Simulation summary

Q: What does r²SCAN give for the (100) face of WCo<sub>2</sub>Ni in I4/mmm, no. 139 (film thickness 9.0 Å)?
A: The γ<sub>surf</sub> is 3.41 J m⁻².

Q: What does DSH give for the neutral fluorine vacancy (next to 2 Y) in ordered Na<sub>0.5</sub>Li<sub>0.5</sub>YF<sub>4</sub> in Cmcm, no. 63 (24-atom supercell)?
A: The calculated widest band gap in the vicinity of the Fermi level is 8.091 eV, the calculated occupied-unoccupied gap is 3.446 eV, the M<sub>tot</sub> per cell is 1 Bohr magnetons and the maximum site-projected spin moment is 0.060 Bohr magnetons.

Task: estimate the rVV10 result for a nitrogen substitutional on oxygen (1-fold site) in AgCrO<sub>3</sub>F in C2/m, no. 12 (1 in every 12 substituted).
Answer: length of lattice vector a 9.268 angstrom, cell length b 7.691 angstrom, unit-cell parameter c 4.915 angstrom, average nearest-neighbor distance at the doped site 1.681 angstrom and relative change in mean atomic volume -0.021 %

Task: estimate the HSE06 result for the (11-20) face of delafossite ScAgO<sub>2</sub> in R-3m, no. 166 (film thickness 4.8 Å).
Answer: average nearest-neighbor distance 2.018 angstrom, z<sub>max</sub> − z<sub>min</sub> of the slab's atomic positions 3.123 angstrom and minimum nearest-neighbour distance 1.977 angstrom

Q: What does r²SCAN give for an indium substitutional on copper (site 2 of 2) in Cu<sub>3</sub>SbS<sub>4</sub> in Pmn2<sub>1</sub>, no. 31 (1 in every 12 substituted) (remark: doubtful: the average over energy may be far from the value at the Fermi level itself, and can even change the other way)?
A: The electronic density of states near the Fermi level (within about 0.4 eV) is 0.292 states/eV per atom.

Task: estimate the r²SCAN result for Co<sub>8</sub>Al in I4/mmm, no. 139.
Answer: electronic density of states near the Fermi level (within about 0.2 eV) 0.605 states/eV per atom, spin polarisation of the electronic states near the Fermi level -53.01 % and maximum site-projected spin moment 1.834 Bohr magnetons

Q: What does r2SCAN+SOC give for the neutral gold vacancy in Sc<sub>2</sub>AuGa<sub>3</sub> in P3m1, no. 156 (36-atom supercell)?
A: The electronic density of states near the Fermi level (within about 0.4 eV) is 0.349 states/eV per atom.

Task: estimate the r²SCAN result for a manganese substitutional on titanium in TiZnIn<sub>2</sub> in P4/mmm, no. 123 (12.5% Mn-doped).
Answer: electronic density of states near the Fermi level (within about 0.4 eV) 0.377 states/eV per atom, spin polarisation of the electronic states near the Fermi level 6.16 % and maximum site-projected spin moment 3.961 Bohr magnetons

Task: estimate the LDA result for ScTi<sub>2</sub>Ir<sub>9</sub> in P4/mmm, no. 123.
Answer: electronic density of states near the Fermi level (within about 0.4 eV) 0.849 states/eV per atom

Q: What does PBEsol give for the (110) surface of MgLa2Zn in P4/mmm (10.7 Å film)?
A: The calculated band gap is 0.00 eV.

Q: What does vdW-DF give for the (110) face of Sr<sub>2</sub>Sn<sub>2</sub>Bi in Cmmm, no. 65 (film thickness 13.1 Å) (remark: doubtful: it includes the strain energy of another functional's geometry)?
A: The γ<sub>surf</sub> is 0.49 J m⁻².

Q: What does MGGAC give for Au<sub>2</sub>Ag<sub>7</sub> in P-31m, no. 162?
A: The electronic density of states near the Fermi level (within about 0.4 eV) is 0.242 states/eV per atom.

Task: estimate the r2SCAN+D3(BJ)+SOC result for a freestanding sheet of Zr<sub>2</sub>TiSe<sub>3</sub>Te<sub>3</sub> in Cm, no. 8 (layer count 2).
Answer: E<sub>vac</sub> − E<sub>F</sub> 5.09 eV

Q: What does OFR2 give for a silver substitutional on iridium in ordered FeIr<sub>2</sub>Ga<sub>0.5</sub>Al<sub>0.5</sub> in P4/mmm, no. 123 (1 in every 16 substituted)?
A: The electronic density of states near the Fermi level (within about 0.4 eV) is 0.667 states/eV per atom, the spin polarisation of the electronic states near the Fermi level is -60.97 %, the M<sub>tot</sub> per cell is 33.3 Bohr magnetons and the maximum site-projected spin moment is 3.174 Bohr magnetons.

Task: estimate the r²SCAN result for BaPdSiGe2 in I4mm.
Answer: electronic density of states near the Fermi level (within about 0.2 eV) 0.378 states/eV per atom

Q: What does PBEsol give for an antimony substitutional on nickel in HNiOCl in Cm, no. 8 (1 in every 9 substituted)?
A: The length of lattice vector a is 5.747 angstrom, the cell length b is 3.310 angstrom, the unit-cell parameter c is 5.789 angstrom, the average nearest-neighbor distance at the 3-coordinate dopant site is 2.292 angstrom and the relative change in mean atomic volume is 3.998 %.

Task: estimate the r²SCAN result for a tantalum substitutional on titanium in TiV<sub>2</sub> in Fd-3m, no. 227 (1 in every 8 substituted).
Answer: length of lattice vector a 7.091 angstrom, average nearest-neighbor distance at the 16-coordinate dopant site 2.972 angstrom and relative change in mean atomic volume -0.039 %

Task: estimate the r²SCAN result for Pd<sub>3</sub>PtZnCd in I4/mmm, no. 139.
Answer: heat of formation -0.34 eV atom⁻¹

Task: estimate the PBEsol+DMFT result for CaMn2Bi2 in P21/m (remark: not the ground state).
Answer: largest long-lived d-shell local moment in the paramagnetic state 3.522 Bohr magnetons and largest instantaneous d-shell magnetic moment 3.668 Bohr magnetons

Q: What does optB88-vdW give for KLiZnO<sub>2</sub> in C2/m, no. 12?
A: The calculated widest band gap in the vicinity of the Fermi level is 2.399 eV and the calculated occupied-unoccupied gap is 2.399 eV.

Q: What does r²SCAN give for a silver substitutional on zinc (next to 1 Al, 8 Au and 5 Zn) in Au<sub>5</sub>Zn<sub>4</sub>Al in P4/mmm, no. 123 (1 in every 16 substituted) (remark: doubtful: the k-mesh, or the interpolation on it, may be too coarse)?
A: The length of lattice vector a is 3.225 angstrom and the unit-cell parameter c is 15.18 angstrom.

Task: estimate the PBEsol result for Y<sub>2</sub>CoGa<sub>2</sub> in C2/m, no. 12.
Answer: length of lattice vector a 10.59 angstrom, cell length b 4.122 angstrom, unit-cell parameter c 10.20 angstrom, theoretical density 6.362 g/cc, average nearest-neighbor distance 2.619 angstrom and lattice parameter β (conventional cell) 118.2 °

Task: estimate the PBEsol result for the (110) face of Nb<sub>2</sub>MoZn in P4/mmm, no. 123 (film thickness 6.9 Å).
Answer: E<sub>vac</sub> − E<sub>F</sub> 4.71 eV

Q: What does SCAN+rVV10 give for a neutral tantalum antisite on the platinum site (site 4 of 4) in Y<sub>2</sub>TaPt<sub>9</sub> in P4/mmm, no. 123 (24-atom supercell)?
A: The electronic density of states near the Fermi level (within about 0.4 eV) is 0.441 states/eV per atom.